Computed values

AgSn3Sr (I4mm) by r2SCAN => colour CIELAB (L*) 80, colour CIELAB (a*) -1, colour CIELAB (b*) -3, colour CIELAB (C*) 3
MnH2I2 (C2/m) by r²SCAN+U+rVV10 => volume 26.7 Å³ per atom
Cu2O6Se3 (P-1) by r²SCAN+rVV10 => elastic constant (C45) -5.5 GPa, elastic constant (C46) -2.2 GPa, elastic constant (C56) -1.0 GPa
Y2CoGa (Amm2) by r2SCAN => plasma frequency 2.76 eV, rms Fermi velocity 2.57 ×10⁵ m/s, resistivity times mean free path 18.4 ×10⁻¹⁶ Ω m², lowest plasma frequency 2.09 eV, highest plasma frequency 3.41 eV, resistivity times mean free path along best axis 13.2 ×10⁻¹⁶ Ω m²